Crystal; Space group; System; Functional; Remark; Result
Cs4ClBr3; Pm-3m; -; PBEsol; without LO-TO splitting; highest phonon wavenumber at q = 0 (without LO–TO splitting) 81 1/cm
Cu5Al; Cmmm; on the lattice of Ni5Al; EAM (force field); -; softest optical mode frequency at q = 0 (negative if unstable) 160.5 1/cm
FrCsTiCl6; F-43m; -; optB86b-vdW; doubtful: it includes the strain energy of another functional's geometry; ΔEf -2.07 eV per atom
MgCd3O4; P-43m; uniaxial strain ε = -0.75% along [110]; HSE12; -; "calculated lowest direct band-gap energy E_dir 2.256 eV; E_strain 0.206 meV/atom; stress along the uniaxial loading direction (positive for tension) -0.591 GPa"
InAl2P3; I-4m2; (001) in-plane biaxial strain of -1%; PBEsol; -; "E_strain 1.572 meV/atom; mean biaxial stress (tension positive) -1.155 GPa"
SiF4 (silicon tetrafluoride); I-43m; at 6 gigapascals; r2SCAN+D3(BJ); -; softest optical mode frequency at q = 0 (negative if unstable) 213.9 1/cm
RbAuSeTe2; C2/c; -; r2SCAN; -; "ρ 5.728 g/cm³; mean nearest-neighbour (NN) spacing 2.778 Å; a 6.917 Å; unit-cell edge length b 12.74 Å; lattice constant c 8.317 Å; cell angle beta (conventional cell) 102.7 degrees"
Na2SnTeO6; R3; uniaxial strain ε = -2% along [0001]; r2SCAN; -; "E_strain 1.440 meV/atom; stress along the uniaxial loading direction (positive for tension) -1.799 GPa"
Rb2Cs2Zn4AsP3; Cm; -; r2SCAN; doubtful; average electron effective mass 0.40 m_e
AuCuIn4; P4/mmm; -; r2SCAN+SOC; -; ΔEf -0.20 eV per atom
Y6Al2N; Fm-3m; -; PBEsol; without LO-TO splitting; highest phonon wavenumber at q = 0 (without LO–TO splitting) 423 1/cm
LaPd5P; P4/mmm; -; r2SCAN; -; ΔEf -0.69 eV per atom